{"formula": "V_O near the m-HfO₂(001)/a-SiO₂ interface", "case": "0.5 Å into the monoclinic HfO2 from interface 2, total charge +2, reaction: H in the O vacancy + H on a nearby anion → the vacancy + H2", "xc": "r2SCAN + harmonic transition-state theory", "remark": "one path at one site in one model; an end point may not be fully relaxed; more than one step, with one saddle converged; only H's modes are counted, with one too many at the saddle; no tunnelling; not checked against measurements", "kinetic isotope effect on the reverse rate, hydrogen over deuterium (at 125 °C)": 0.9, "kinetic isotope effect on the reverse rate, hydrogen over deuterium (at 400 °C)": 1.0}
{"formula": "SiO₂/Si₀.₅Ge₀.₅(001) strained to Si", "case": "Si dangling bond (backed by two Si and one Ge, a centre of the Pb family) near the interface, 0.9 Å into the Si0.5Ge0.5 from interface 1, total charge 0, reaction: Si-H + HF → Si-F + H2", "xc": "r2SCAN + harmonic transition-state theory", "remark": "one path at one site in one model; the products have a lower arrangement; only H's modes are counted; no tunnelling; not checked against measurements", "kinetic isotope effect on the reverse rate, hydrogen over deuterium (at 125 °C)": 2.0, "kinetic isotope effect on the reverse rate, hydrogen over deuterium (at 400 °C)": 2.0}